First-principles data

Q: What does DFT-PBEsol give for tin-site arsenic (As_Sn) in Zr5Sn3Si in P63/mcm, hexagonal (site fraction 1/12)?
A: The substitutional energy is -0.8 eV.

Task: estimate the DFT-PBEsol result for a neutral iridium antisite on the aluminum site (Ir_Al) in Ir3InAl2 in P4/mmm, tetragonal (24-atom supercell, referenced to the pure elements).
Answer: E_f 3.5 eV

Q: What does AM05 give for the (11-20) surface plane of Ag4CuIn in P3m1, trigonal (5.9-Å-thick slab) (remark: doubtful: it includes the strain energy of another functional's geometry)?
A: The surface energy σ is 1.0 J/m².

Task: estimate the PET-OMat-S (machine-learned potential) result for antimony-site mercury (Hg_Sb) (next to 6 Te) in GeSb4STe6 in P-3m1, trigonal (site fraction 1/16) (remark: doubtful: it includes the strain energy of another functional's geometry).
Answer: substitutional energy 0.4 eV